Formula & Symmetry & Theory & Remark & Magnetic moment [μB/atom] \\
\hline
KIr2Ge2 & I4/mmm & PBEsol & - & 0.00 \\
lithium barium phosphate & P6$_{3}$, hexagonal & PBE & - & 0.00 \\
α-mercurous molybdate & - & r²SCAN & - & 0.00 \\
Ba$_{2}$ZnBi$_{2}$ & Ibam, orthorhombic & r2SCAN+rVV10 & - & 0.00 \\
SrAlSnH & P4/nmm, tetragonal & r²SCAN & - & 0.00 \\
TlMnZrF$_{7}$ & Cmcm, orthorhombic & r2SCAN+U & the magnetic order is undecided & 0.00 \\
SrGe$_{6}$ & Cmcm, orthorhombic & r²SCAN & - & 0.00 \\
Ba$_{2}$Pd$_{4}$GaSn & P2$_{1}$/m, monoclinic & r2SCAN+rVV10 & - & 0.00 \\
NbBe$_{4}$B & P$\bar{6}$m2, hexagonal & r²SCAN & - & 0.00 \\
Sr2YVO6 & P21/c & r²SCAN & - & 0.00 \\
ScAgSn & P6$_{3}$mc, hexagonal & r²SCAN & - & 0.00 \\
K2BaOsO6 & Pc & PBE & - & 0.00 \\